Calculated properties

HSE06 run on cubic Cs2AuRhF6 (space group Fm-3m), constrained to the Cs2AgRhF6 lattice finished: onset of strong absorption (10 per μm) = 3.504 eV, reflectance at 589 nm = 7.557 %, refractive index at 589 nm = 1.758, extinction coefficient at 589 nm = 0.000, refractive index at 193 nm = 1.726, extinction coefficient at 193 nm = 0.104